First-principles data

Task: estimate the HSE06 result for AlMgAsSe (No. 160).
Answer: calculated E_gap 2.7 eV

Task: estimate the TASK result for RbNaNb2Se4 (P-3m1).
Answer: calculated E_gap 1.1 eV